Calculated properties

At the r2SCAN level, NiZn₂ (Pnma) shows a shear modulus of 41 GPa and a Young's modulus of 113 GPa.
According to r2SCAN, SiO2 (R-3c) has a shear modulus of 87 GPa and a Young's modulus of 214 GPa. Experiment gives SiO2 (amorphous, fused quartz) a Young's modulus of 70 GPa. Experiment gives SiO2 (amorphous, vitreous) a shear modulus of 31 GPa (298 K).